Computed values

According to HSE06+SOC, electrons as charge carriers in CaYCuS₃ in No. 63 has a maximum PF/τ at room temperature of 4.3 ×10¹⁰ W/(m K² s), a maximum PF/τ at 600 K of 12 ×10¹⁰ W/(m K² s) and a maximum PF/τ at 900 K of 21 ×10¹⁰ W/(m K² s).

At the r2SCAN+SOC level, electrons as charge carriers in HfOS in No. 198 shows a maximum PF/τ at room temperature of 15 ×10¹⁰ W/(m K² s), a maximum PF/τ at 600 K of 38 ×10¹⁰ W/(m K² s) and a maximum PF/τ at 900 K of 57 ×10¹⁰ W/(m K² s).